compound & system & method & remark & ⁷¹Ga C_Q [MHz] & η$_{Q}$ \\
\hline
amorphous InGaZnO$_{4}$ & Ga atom (bonded to 5 O at 1.84 to 2.16 Å), no defects, quench #6 & r2SCAN meta-GGA & such values missed their lab check; a learned potential made the glass & -23.1 & 0.43 \\
amorphous Ga2O3 & Ga atom (neighbours O at 1.90, 1.92, 1.95 and 1.98 Å; H at 1.57 Å; nearest metal Ga at 2.83 Å; 1.57 Å from the defect) at interstitial H (charge -1; as H on metal; nearest metals Ga at 1.6 Å, Ga at 2.3 Å, Ga at 2.6 Å, Ga at 2.7 Å and Ga at 3.1 Å) & HSE06 on r2SCAN geometries & such values missed their lab check; a learned potential made the glass; usually not the lowest form at this charge; includes a lasting rearrangement of the glass & -26.5 & 0.72 \\